Computed values

formula  symmetry  functional  remark  magnetic moment [μ_B/atom]
TiZrMn₂O₆  R3  LDA+U  not the ground state  1.00
Cr₂PbTlF₉  C2/c  r²SCAN  -  0.00